ordered Sn₀.₃₇₅Ge₀.₆₂₅ [Fmm2], Sb_{Ge} (site 2 of 3), site fraction 1/20
functional: r2SCAN meta-GGA
substitution energy E_sub: 0.4 eV